Simulation summary

tetragonal Rh4PtGa5 [P4/mmm, tetragonal], (110) face, t_film = 8.3 Å
functional: r²SCAN
average nearest-neighbour interatomic distance: 2.569 Å
film thickness t from the outermost nuclear positions: 6.497 Å
minimum nearest-neighbour distance: 2.509 Å

TlCrOsO6 [P312], (11-20) surface, 7.6 Å film
functional: GGA-PBEsol
average nearest-neighbour interatomic distance: 1.895 Å
film thickness t from the outermost nuclear positions: 7.978 Å
minimum nearest-neighbour distance: 1.564 Å